Simulation summary

Crystal, Space group, Case, Functional, Remark, Result, experiment
Fe6Co, I4/mmm, "(110) surface, 7.9 Å film", EAM (force field), -, surface energy σ 1.5 J/m2, -
MgHfN₂, I4₁/amd, "gold-for-magnesium substitution, 1 in 8", MGGAC, doubtful, net spin magnetization integrated over the cell 0.905 μ_B, -
Ca₂AgCu₂, C2/c, -, DFT (r2SCAN), -, shortest interatomic distance 2.443 Å, -
GdZnAsO(100), P4/nmm, 5.9 Å film, DFT (r2SCAN), -, calculated electronic band gap 0.6 eV, -
CdHg₄Se₂Te₃(112̄0), R3m, 4.5 Å film, DFT (PBEsol), -, electron affinity (EA) 3.9 eV, -
WO₃, R3̄c, -, hybrid DFT (HSE06), -, calculated electronic band gap 2.1 eV, WO3 (P21/c): band gap = 2.76 eV
MgSc2Au4In, R-3m, "(11-20) surface, 9.4 Å film", AM05, -, density of states within about 0.2 eV of the Fermi energy 0.639 states/eV per atom, -
Cs₂KMoF₆, Fm3̄m, -, HSEsol, -, calculated widest gap in the density of states around EF 4.034 eV; calculated ε(lowest unoccupied) − ε(highest occupied) 4.034 eV; largest local magnetic moment (spin contribution) 1.949 μ_B, -
Pd₂Au₂AgCu₂, C2/m, -, HSEsol, -, density of states within about 0.2 eV of the Fermi energy 0.225 states/eV per atom, -
CaZn, Cmcm, "neutral carbon interstitial, 24-atom cell, Zn-rich", DFT (PBEsol), -, E_f 1.2 eV, -
Pt₅Ni, Pm, -, DFT (LDA), -, net magnetization 0.2 μB/atom, -
Sn₂Nb₂O₇, C2/m, "gallium-for-tin substitution, 25% Ga", hybrid DFT (HSE06), "doubtful: differences from other cells or methods may come from unequal k-meshes, smearings or other settings", largest local magnetic moment (spin contribution) 0.215 μ_B, -
delta′-NbN, P63/mmc, -, BLYP, -, density of states within about 0.4 eV of the Fermi energy 0.222 states/eV per atom, -
Pd₂In₃, P3̄m1, "thallium-for-indium substitution (11-fold site), 1 in 27", hybrid DFT (HSE06), -, density of states within about 0.4 eV of the Fermi energy 0.226 states/eV per atom, -
Sc₂RuZn₄, P4/nmm, "zirconium-for-scandium substitution (10-fold site), 1 in 8", hybrid DFT (HSE06), -, energy of substitution 0.3 eV, -
ordered Sn₀.₂₅Si₀.₂₅Ge₀.₅, Imm2, -, HSE12, -, calculated minimum direct band gap 0.460 eV, -
La₂IrRh₃Ga₄, P4̄m2, "neutral gallium-site vacancy (next to 1 Ga, 2 Ir and 2 Rh), 30-atom cell, from the pure elements", DFT (PBEsol), doubtful, E_f 2.5 eV, -
FrZnI₃(010), Cmc2₁, 7.4 Å film, hybrid DFT (HSE06), -, electron affinity (EA) 2.2 eV, -
Hf₅In, P6̄2m, "zirconium-for-hafnium substitution (next to 10 Hf and 2 In), 1 in 30", DFT (PBEsol), -, energy of substitution -0.1 eV, -
Hf₅PtZn₄(101), P4/mmm, 9.7 Å film, DFT (r2SCAN), -, surface energy σ 2.0 J/m2, -
Pd₈Al₂Sb(110), C2/m, 11.6 Å film, hybrid DFT (HSE06), doubtful: it includes the strain energy of another functional's geometry, surface energy σ 1.4 J/m2, -
Cs2As2P, Fmmm, -, vdW-DF3-opt1, doubtful: the cell and its end members may not have kept one structure, mixing energy relative to Cs₂As₃ and Cs₂P₃ in the Fmmm structure 21.45 meV per atom, -
Ba₂Si(010), Pnma, 13.2 Å film, DFT (r2SCAN), -, electron affinity (EA) 2.0 eV, -
face-centered cubic Zr(110), -, 14.2 Å film, EAM (force field), -, surface energy σ 1.6 J/m2, "Zr (α (hcp), P63/mmc): mean surface energy = 1.9 J/m²"